Simulation summary

cubic platinum [Fm3̄m, No. 225], freestanding (111) thin film (t = 1.13 nm), at 300 K, for charge transport in the [101̄] direction in a slab of 5 atomic planes by PBEsol + non-self-consistent spin-orbit coupling (remark: not checked against measurements) => ballistic conductance per width (Fermi level shifted by -0.2 eV) 23.4 G₀/nm, ballistic conductance per width (Fermi level shifted by -0.1 eV) 25.4 G₀/nm, ballistic conductance per width (Fermi level shifted by +0.1 eV) 20.3 G₀/nm, ballistic conductance per width (Fermi level shifted by +0.2 eV) 18.6 G₀/nm